{"compound": "Si(100)-(2×1), with one NH2 and one H on each dimer, and every NH2 on the same side of the row versus amorphous SiO2 with 4.1 OH per nm²", "system": "initial uptake of HfCl4 with no inhibitor, precursor at 10 Pa", "method": "transition-state theory on r²SCAN+rVV10 (no better than guessing on published processes)", "remark": "this method missed its lab check on sticking probabilities; first steps on ideal surfaces, not a film's selectivity; one patch of a glass that a learned potential made; the slab has a lower form; this approach missed its lab check on selectivity; uptake on nitrided Si is rough", "decadic logarithm of the uptake rate on nitrided Si divided by that on SiO2 at 150 °C": 0.0, "decadic logarithm of the uptake rate on nitrided Si divided by that on SiO2 at 350 °C": -1.8}